When orthorhombic Pt4Pd5Zn (Pmmm) is calculated with DFT (PBEsol), the heat of formation is -0.13 eV atom⁻¹.

We ran DFT (PBEsol) on orthorhombic Zr3TiW2Si4 (Amm2) and found that its average volume per atom is 16.2 Å³/atom.

We ran Stillinger-Weber (force field) on monoclinic Hg5S3Se2 (C2) and found that its average volume per atom is 26.3 Å³/atom.

We ran DFT (r2SCAN) on a substitutional Mn impurity at the Ni site (next to 4 Al and 8 Ni) in orthorhombic Ni5Al3 (Cmmm) (1 in 20) and found that its DOS within ~0.4 eV of E_F is 0.476 states/eV per atom, its spin polarisation of the electronic states near the Fermi level is -2.35 %, its net magnetic moment of the simulation cell (spin only) is 4.705 μ_B and its maximum atom-resolved spin moment is 3.583 μ_B.

When a neutral Al vacancy (site 2 of 2) in tetragonal RuPt2CuAl2 (P-4m2) (24-atom cell) is calculated with PBEsol+DMFT, the largest long-lived d-shell local moment in the paramagnetic state is 0.522 μ_B and the largest instantaneous d-electron local moment is 1.672 μ_B.

We ran DFT (PBEsol) on a substitutional Br impurity at the Te site in orthorhombic Ag2HgGeS2Te2 (Fmm2) (1 in 8) and found that its substitution energy is -0.24 eV.

When monoclinic Y2VIr2Rh (C2/m) is calculated with LAK, the DOS within ~0.4 eV of E_F is 0.548 states/eV per atom.

When the (100) face of tetragonal Ni2HfGe2 (I4/mmm) (3.8 Å film) is calculated with HISS (remark: doubtful: it includes the strain energy of another functional's geometry), the specific surface energy is 1.79 J/m2.